First-principles data

Compound, Symmetry, Case, Functional, Remark, Result
Na₂MnNiO₄, P2/m, "V_Mn⁰ defect, 32-atom cell, from the pure elements", r2SCAN, -, energy of formation 6.51 eV
Zr₅Ag, P4/mmm, "(101) surface plane, 12.2 Å film", r2SCAN, -, surface energy σ 1.77 J/m^2
Hf₂MoZn₂, Cmmm, "(100) surface plane, 7.3 Å film", r2SCAN, doubtful, electronic density of states near the Fermi level (within about 0.2 eV) 1.012 states/eV per atom
Th₂NSbO, I-4m2, "(100) surface plane, 6.0 Å film", r2SCAN, doubtful: it includes the strain energy of another functional's geometry, surface energy σ 1.47 J/m^2
BaIrGeO₆, P312, -, PBEsol, not the ground state, magnetization M 0.19 μ_B/atom
GdSiO, C2/m, "V_Si⁰ defect, 24-atom cell, from the pure elements", PBEsol, -, energy of formation 2.32 eV
Sc₄SeS₂, R-3m, -, r2SCAN, -, electronic density of states near the Fermi level (within about 0.4 eV) 0.602 states/eV per atom
Ti₂PdGe₂, P4/mbm, -, r2SCAN+SOC, -, formation energy per atom -0.64 eV/atom
Ba₂Ag₂S₂Se, P-1, "I_S defect, 1 in 10", r2SCAN+D4, -, calculated maximum gap around the Fermi energy 1.235 eV; calculated electronic gap between occupied and empty levels 0.000 eV
Sc₂HfGe₂, P4/mbm, "(100) surface plane, 14.2 Å film", HSE06, doubtful: it includes the strain energy of another functional's geometry, surface energy σ 1.96 J/m^2
MgZnSe2, Cm, "Al substituting for Zn (site 1 of 4), 1 in 8", mBEEF, doubtful: it includes the strain energy of another functional's geometry, substitution energy 1.15 eV
ordered Sn₀.₂₅Ge₀.₇₅, P-1, "Pb_Sn defect (next to 2 Ge and 2 Sn), 1 in 8", HSE06, -, electronic density of states near the Fermi level (within about 0.4 eV) 0.056 states/eV per atom
YZn₂Ga₂, I4/mmm, "(100) surface plane, 6.1 Å film", LDA, doubtful, electronic density of states near the Fermi level (within about 0.2 eV) 0.553 states/eV per atom
Fe₄Co₄Pt, Imm2, -, PET-OMat-S (machine-learned potential), -, mean atomic volume 11.9 Å3/atom
Au₄Cu, I4/m, "(100) surface plane, 6.4 Å film", HSE06, -, calculated band gap 0.00 eV
B₇N₅P₂, R3m, "Te_P defect (site 1 of 2), 25% Te", GFN1-xTB (tight binding), -, electronic density of states near the Fermi level (within about 0.4 eV) 0.044 states/eV per atom
NaBC, P6₃/mmc, "(11-20) surface plane, 8.4 Å film", HISS, -, calculated band gap 2.18 eV
Mg₃Au₄Sn, Im-3m, "Sb_Sn defect, 1 in 4", r2SCAN+SOC, -, substitution energy 0.51 eV
Cd₂ZnSeTe₂, Cmc2₁, -, Stillinger-Weber (force field), -, "Voigt–Reuss–Hill shear modulus 25.00 GPa; Hill-averaged Young's modulus 64.85 GPa; Voigt-Reuss-Hill Poisson ratio ν_VRH 0.297; polycrystalline longitudinal sound velocity 3.866 km/s; speed of sound (shear waves, polycrystal) 2.078 km/s; Debye temperature from elastic constants 222.7 K"
YPdZn4, F-43m, "Ta substituting for Y, 1 in 4", HSE06, -, substitution energy 2.02 eV
FeNi₃B₂, Fmm2, -, PBEsol, -, calculated band gap 0.00 eV
Nb₅Ru₆Pd, Immm, "(010) surface plane, 10.1 Å film", r2SCAN, -, E_vac − EF 4.06 eV
LaAu₂Ge₂, I4/mmm, "Cu_Au defect, 1 in 10", r2SCAN, -, electronic density of states near the Fermi level (within about 0.4 eV) 0.274 states/eV per atom
Ir2InGa, P4/mmm, "(110) surface, 8.4 Å film", PBEsol, -, surface energy σ 1.73 J/m^2
AgPbBr₃, Pm, -, r2SCAN, -, unit cell dimension a 6.019 Å; lattice parameter b 4.448 Å; length of lattice vector c 7.514 Å
Mg₄Pd₅Au, P4/mmm, "(110) surface plane, 6.8 Å film", r2SCAN, -, electronic density of states near the Fermi level (within about 0.2 eV) 0.306 states/eV per atom
Zr3Mn2Zn, P4/mmm, "(101) surface, 12.1 Å film", PBEsol, -, magnetization M 0.27 μ_B/atom
hexagonal perovskite Ba₅Ta₄O₁₅, -, -, HSE06, doubtful: it includes the strain energy of another functional's geometry, formation energy per atom -3.12 eV/atom
RbK₂OsO₄, I-4m2, -, r2SCAN+rVV10, -, largest on-site spin moment 0.471 μB
ScHfSn, -, "(100) film, about 8 Å thick ({110} on the underlying tetragonal axes)", r2SCAN, -, electronic density of states near the Fermi level (within about 0.2 eV) 0.944 states/eV per atom
Ga₂S₂Te, I4₁md, "Ta_Ga defect, 1 in 16", PBEsol, -, net spin magnetisation per cell 2 μB; largest on-site spin moment 0.821 μB
TiMo₃S₄Se₄, P3m1, "V_S⁰ defect (site 1 of 4), 36-atom cell, from the pure elements", SCAN+rVV10, doubtful: it includes the strain energy of another functional's geometry, energy of formation 3.46 eV